| Formula | Symmetry | Case | Theory | Remark | Result |
|---|---|---|---|---|---|
| surface V_Al on RhAl(210) (CsCl prototype, Al termination) | - | ideal cut, lowest-energy termination | RPBE | the same calculation in r2SCAN missed its lab check on pure metals' adatoms | migration barrier (along [001]) 1.15 eV; activation energy of diffusion, formation plus migration (along [001], stoichiometric crystal at 300 °C) 1.45 eV; migration barrier (across [001]) 2.05 eV; activation energy of diffusion, formation plus migration (across [001], stoichiometric crystal at 300 °C) 2.36 eV |
| polar orthorhombic (Pca21) Hf0.5Zr0.5O2 with Ce on 6.25% of the cation sites | - | (111) film at +1% biaxial strain, one quasi-random Hf15Zr15Ce2O64 cell, uniform polarization reversal with oxygen crossing the cation planes, through Pbcm | r2SCAN | the same calculation in r2SCAN+rVV10 missed its lab check; real films switch at far lower fields | intrinsic coercive field from the path's steepest slope (forward) 16.1 MV/cm; intrinsic coercive field from the path's steepest slope (backward) 16.4 MV/cm |
| Ge2LaRh2 | I4/mmm | r2SCAN structure | HSE06 + Boltzmann transport with a constant relaxation time | the same calculation in r2SCAN missed its lab check on Hall coefficients for a constant mean free path; a component's sign depends on the scattering that is assumed; so anisotropic that a polycrystal's value can lie far from the mean | ordinary weak-field Hall coefficient at 295 K (negative if electron-like) (field along a) 5.41 ×10⁻¹⁰ m³/C; ordinary weak-field Hall coefficient at 295 K (negative if electron-like) (field along c) 5.13 ×10⁻¹⁰ m³/C; ordinary weak-field Hall coefficient at 295 K (negative if electron-like) (averaged over directions) 5.32 ×10⁻¹⁰ m³/C |
| Cu2O(100) with 5.6 bridging OH per nm² (a model of copper's native oxide) | - | reaction O-H* + MoCl5 → O-MoCl4* + HCl at a full inhibitor layer of butanethiol (bound by BuSH + OH* → C4H9S* + H2O; 5.6 per nm²), less one molecule per cell,, 1.43 nm² cell | r2SCAN+rVV10 | not checked against measurements | transition-state energy (relative to the separated reactants) -0.59 eV; activation barrier (from the adsorbed state) 1.12 eV; shift of the transition-state energy by the inhibitor (inhibited less uninhibited surface, each at its best site) 1.65 eV; reaction energy (from the separated reactants to the adsorbed products) -0.76 eV; reaction energy (from the separated reactants to the separated products) -0.88 eV |
| gas-phase reaction GeH3(OMe) → GeH4 + HCHO | - | - | ωB97M(2)//PBE0-D3(BJ) | not checked against measurements | reaction enthalpy at 298 K 102.5 kJ/mol |
| homogeneous gas-phase silylation step Ga(CH3)3 + SiHCl3 → Ga(SiCl3)(CH3)2 + CH4 | - | - | transition-state theory with Eckart tunneling on PW6B95-D3(BJ)//ωB97X-D3(BJ) | not checked against measurements | log10 of the rate constant in cm³ molecule⁻¹ s⁻¹ (100 °C, high-pressure limit) -31.4; log10 of the rate constant in cm³ molecule⁻¹ s⁻¹ (200 °C, high-pressure limit) -28.0; log10 of the rate constant in cm³ molecule⁻¹ s⁻¹ (300 °C, high-pressure limit) -25.6; log10 of the rate constant in cm³ molecule⁻¹ s⁻¹ (400 °C, high-pressure limit) -23.9 |
| isolated neutral F–Rb diatomic system | - | lowest electronic state found, head-on collision, by centre-of-mass energy | scalar-relativistic MP2 | not checked against measurements | distance of closest approach (at 1 eV) 1.547 Å; distance of closest approach (at 3 eV) 1.482 Å; distance of closest approach (at 10 eV) 1.324 Å; distance of closest approach (at 30 eV) 1.104 Å; distance of closest approach (at 100 eV) 0.864 Å; distance of closest approach (at 300 eV) 0.658 Å |
| cluster of 6 Mn atoms on a MoS2 monolayer | - | unreacted with the surface | r2SCAN+rVV10 | this method missed its lab check | energy of the heaped or upright form less the flat-lying form -0.16 eV |